First-principles data

When a missing oxygen atom next to hafnium-site strontium in hafnium oxide (HfO2) in Pca21 (lowest formation energy configuration for each q) is calculated with r²SCAN (remark: not checked against measurements), the Ω_rel for q = -1 with E_F at the valence-band maximum is 9.4 Å3 and the relaxation volume at charge -1, Fermi level at the bottom of the conduction band is 7.6 Å3.

We ran r2SCAN+rVV10 on the etch step *RuF2 + *F → RuF3(g) (the Ru is an adatom, and takes F from the terrace) on RuAl(110) with 1.0 F per nm² on its terrace (1.00 nm² cell) (remark: not checked against measurements; a higher saddle may lie on the way; a structure isn't fully relaxed; r2SCAN+rVV10's magnetism here may be an artefact; the open-shell product is less sure) and found that its overall barrier including desorption (largest rise from any state to a later one) is 5.40 eV.

When nickel hopping between interstitial positions in cubic Y2O3 in Ia-3 (path: the lowest for long-range travel, charge 0) is calculated with HSE06 (remark: not checked against measurements), the migration barrier is 1.55 eV, the ΔV_m (> 0 if the migration barrier rises under compression) is -4.5 Å3, the lowest slope of migration energy vs. tensile biaxial strain in the (001) plane among hop orientations is 16 meV/%, the biaxial strain sensitivity of the activation energy for migration, (001) plane, tension positive, signed maximum over orientations is 65 meV/%, the min. dE_m/dε over orientations (uniaxial stress ∥ [110], tensile ε > 0) is -17 meV/% and the highest change in migration barrier per unit tensile strain over all orientations, uniaxial stress along [110] is 56 meV/%.

When hydrogen on the oxygen site in an amorphous HfO2/amorphous SiO2 stack between TiN(001) electrodes with 1.7 excess oxygen atoms per nm² (2.1 Å from the outermost electrode plane at interface 2 (with a-SiO2), site bonded to 1 Si and 1 Ti, 8.6×10¹³ cm⁻²) is calculated with HSE06 (remark: one site in one model; only its sign was checked against measurements), the shift of the metal/oxide barrier for electrons (positive toward higher effective work function) is -0.17 eV.

When the aqueous reaction HF + Si(OH)3(CH2Si(OH)3) → Si(OH)3(CH3) + SiF(OH)3 (undissociated molecules at 1 mol/L in pure water, no explicit solvent) is calculated with DLPNO-CCSD(T)/CBS//B3LYP-D4 plus ωB97M-V/SMD solvation (remark: checked against only a few measurements; the continuum hydrates HF too weakly), the free-energy change ΔG from reactants to products at 25 °C is -129.5 kJ mol⁻¹.

When gaseous CHBr (name: bromomethylene) is calculated with G0W0@ωB97X-D3(BJ)//ωB97X-D3(BJ) (remark: not checked against measurements; a ground state's spin is unsure), the vertical ionization energy from occupied level 5 (counted from the HOMO, degenerate levels as one) is 20.7 eV and the vertical ionization energy from occupied level 6 (counted from the HOMO, degenerate levels as one) is 26.3 eV.

We ran HSE06 on titanium-site iridium in rutile TiO2 (charge +2, spin 3/2, about D2h symmetry, nucleus: O with 3 Ti at 1.95 to 1.97 Å, 3.54 Å from the atom with the most spin, mean of 4 alike) and found that its ¹⁷O HFC principal value A_ii (lowest in magnitude) is 0.00 MHz, its ¹⁷O A-tensor eigenvalue of intermediate magnitude is -0.83 MHz, its ¹⁷O principal hyperfine coupling constant (largest in magnitude) is -1.43 MHz and its core-polarization contribution to the ¹⁷O isotropic hyperfine coupling constant is 0.51 MHz.

We ran rev-vdW-DF2 on an ordered monolayer of the carboxylic acid C13H10O2 (R-COOH → RCOO* + H*, R = biphenyl-4-yl, H* on a surface anion) on bare SnO2(110) in the rutile structure (3.11 molecules/nm², 2 per cell) (remark: not checked against measurements; sensitive to the slab's thickness) and found that its average reaction energy per adsorbate (uncoated surface and gas as reference, negative = favourable) is -2.79 eV and its areal reaction energy ΔE/A (uncoated surface and gas as reference, ΔE < 0 favorable) is -8.7 eV/nm².

We ran HISS on a single H trapped at an O vacancy in amorphous Sn–Zn–O with an Sn:Zn cation ratio of 1:1 (averaged over sites, Fermi level at E_C, chemical potentials from ½O2 and ½H2) (remark: a learned potential made the glass; not checked against measurements; some of its traps are shallow in r2SCAN, and may ionise in a larger cell) and found that its defect formation energy E^f[X^q] for q = -1 is 4.05 eV.

When the reaction Al-N-H* + BCl3 → Al-N-BCl2* + HCl (next cycle's ligand exchange; following N-H* + AlMe3 → N-AlMe2* + CH4 and then N-AlMe2* + NH3 → N-AlMe(NH2)* + CH4 and then N-AlMe(NH2)* + NH3 → N-Al(NH2)2* + CH4; the grafted Al is bonded to one N and two NH2 of the surface) on β-Si3N4(0001) (NH2: 6.0/nm², NH: 6.0/nm²) (in-plane supercell area of 1.50 nm²) is calculated with r2SCAN+rVV10 (remark: so low a frequency is only rough), the lower bound for the imaginary frequency ν‡ at the saddle point is 159 cm^-1.

We ran r2SCAN+rVV10 on one NO molecule in low-density amorphous SiO2 network (at one cell's bottleneck, in a ring of 8 Si and 8 O atoms, centred 2.39 Å from the nearest atom of the undisturbed glass, closest contact N to O 2.58 Å) (remark: the glass is a bond-switching model; the search can miss sites where the gas takes an electron or reacts) and found that its length of the diffusive jump over the energy barrier is 4.3 Å, its net displacement of the most displaced host atom in the barrier-crossing event is 0.3 Å, its hopping barrier for that one jump from its shallower minimum, using coarser settings is 0.30 eV and its hopping barrier for that one jump from its deeper minimum, using coarser settings is 0.56 eV.

When the reaction Si-O + CH3OH → Si-OCH3 + H-O of one molecule with one Si-O bond in organosilica glass (SiCOH) with Si:CH3 = 3:1 (model composition Si30C10O55H30) (single 1.63 Å bond picked for low TS energy, attacked Si 4-fold coordinated by O, leaving O 2-fold coordinated by Si, bond angle at that O 126°) is calculated with rev-vdW-DF2 on r2SCAN+rVV10 geometries (remark: barely checked against measurements; the glass is a bond-switching model; probably about 0.2 eV too low, to judge by coupled cluster on molecules), the ΔE‡ (relative to the separated gas molecule and glass) is 0.28 eV and the activation energy relative to the molecule's lowest-energy state next to the bond is 0.86 eV.

When an In atom (bonded to 5 O; 3.44 Å from the defect) at an O vacancy with one H 2.1 Å away (charge -1; as H on metal; the missing O was bonded to 2 In and 2 Zn; the metals nearest to the vacant site are In at 1.4 Å, Zn at 2.2 Å, Zn at 2.6 Å, Zn at 2.7 Å and In at 2.7 Å) in amorphous oxide with a metal composition of In:Ga:Zn = 5:1:6 is calculated with r²SCAN (remark: such values missed their lab check, which had only other elements; a learned potential made the glass; the structure isn't a minimum in HSE06; it may ionize in a larger cell; metals trap two of the electrons, and in HSE06 such forms are almost never as stable as charge +1), the C_Q(¹¹⁵In) is 126 MHz and the quadrupolar asymmetry is 0.69.

We ran RPBE on rescaled r2SCAN geometries on a free-standing 1.69 nm thick (111) film of HfN in Fm-3m (13 atomic layers, both faces Hf-terminated, 300 K, current along [10-1]) (remark: not checked against measurements; functionals differ widely on its moments; another spin state competes) and found that its ballistic conductance normalised to width is 14.1 G₀/nm, its ballistic conductance per unit area is 0.639 ×10¹⁵ S/m², its bulk-normalized ballistic conductance per area is 0.565, its σ/σ_bulk (same constant τ) is 0.292 and its relative contribution of the majority spin channel to the total ballistic conductance is 44 %.

When interstitial tellurium in zinc-blende CdTe (spin-polarized, total moment 0 μB at charge state +2 and 1 μB at charge state +1) is calculated with r²SCAN (remark: the same atoms are lower as another defect; one vibration describes it poorly; one charge would lose its carrier to a band; such values missed their lab check), the energy of the effective phonon mode at charge +2, 1D configuration coordinate for the +2/+1 transition is 8 meV, the Huang–Rhys factor S for relaxation in charge state +1 from the geometry of charge state +2 is 93, the energy of the effective phonon mode at charge +1, 1D configuration coordinate for the +2/+1 transition is 8 meV and the free-to-bound emission linewidth at 0 K (electron capture in charge state +2) is 0.14 eV.

We ran r2SCAN on HSE06 geometries on Cr on Mg's site in MgO in Fm-3m (charge 0, spin 2, about D4h symmetry, nucleus: Mg with 6 O at 2.05 to 2.11 Å, 4.23 Å from the atom with the most spin, mean of 4 alike) (remark: the isotropic part lacks core polarization) and found that its ²⁵Mg Fermi contact term a_iso is -0.59 MHz and its anisotropic ²⁵Mg hyperfine coupling constant b (A∥ = a + 2b) is -0.09 MHz.